1. ordered Mg3Ga0.5Al0.5 in P4/mmm: DFT (PBEsol) electronic density of states near the Fermi level (within about 0.2 eV) 0.394 states/eV per atom
2. NaCaPbNbO6 in F-43m: TPSS enthalpy of formation -1.97 eV/atom
3. Ruddlesden-Popper Ba2SnO4 in I4/mmm, under uniaxial strain of +1% in the [110] direction: rigid-ion Morse (force field) energy difference ΔE with respect to the unstrained lattice 0.859 meV atom⁻¹, uniaxial stress (tension positive) 1.671 GPa
4. ordered PbS0.25Se0.5Te0.25 in C2/m, (001) biaxial strain, ε = +1.5%: rev-vdW-DF2 (remark: doubtful) hole conductivity effective mass (directional harmonic mean) 0.128 m0
5. Co3Al2Si in P-3m1: PBEsol+DMFT max. long-lived d moment (PM state) 0.291 Bohr magnetons, largest unscreened (instantaneous) d-shell local moment 1.322 Bohr magnetons, ratio of the quasiparticle effective mass to the band mass 1.556
6. ordered Cd0.5Mg0.5Se0.5Te0.5 in Pmn21: SCAN hole conductivity effective mass (directional harmonic mean) 0.490 m0
7. ordered GaAs0.4Sb0.6 in R-3m: DFT (PBEsol) electronic density of states near the Fermi level (within about 0.2 eV) 0.492 states/eV per atom
8. beta-Ga2Se3, under uniaxial strain of -1% in the [001] direction: r2SCAN meta-GGA longest Se–X distance (X = first-shell neighbor) 2.470 Å, average lateral strain 0.246 %